First-principles data

tetragonal BiOSc₂ (P4/nmm) by PBEsol => phonon-limited resistivity at 300 K along the best direction, with spin-orbit coupling 31.27 μΩ cm, ratio of the highest to the lowest resistivity by direction, with spin-orbit coupling 11.58, phonon-limited resistivity at 77 K by Ziman's formula, with spin-orbit coupling 6.04 μΩ cm, rise of the phonon-limited resistivity with temperature at 300 K, with spin-orbit coupling 0.386 % per K, Drude lifetime of the electrons at 300 K, with spin-orbit coupling 11.0 fs, plasma energy in PBEsol, with spin-orbit coupling 3.15 eV